DFT results

| crystal | space group | case | theory | max. atomic spin moment m_s [Bohr magnetons] |
|---|---|---|---|---|
| UNCl | P4/nmm | +2% uniaxial strain along [001] | HISS | 1.590 |